We ran HSE on PbMg₂O₄ (space group Fd3̄m, no. 227) and found that its volume is 11.8 Å³/atom.

We ran PET-MAD-S 1.6 (machine-learned potential) on HfZnN₂ (space group P3m1, no. 156) and found that its volume is 11.9 Å³/atom.

When Zn₄Cs₂Rb₂As₃P (space group Cm, no. 8) is calculated with PET-MAD-S 1.6 (machine-learned potential), the volume is 28.9 Å³/atom.

When ZnSn₂N (space group P6₃/mmc, no. 194) is calculated with r²SCAN+SOC, the volume is 17.9 Å³/atom.